{"compound": "baddeleyite-type HfO2", "system": "(F_i + Sr_Hf) complex", "method": "HSE06 hybrid DFT", "remark": "Sr_Hf–F_i(-1) can rearrange into a lower defect; the host may rearrange around Sr_Hf–F_i(-1); Sr_Hf–F_i can rearrange into a lower defect", "metastable (-/2-) double acceptor level above the valence band [eV]": 2.60, "metastable (-/2-) double acceptor level below the conduction band [eV]": 3.09}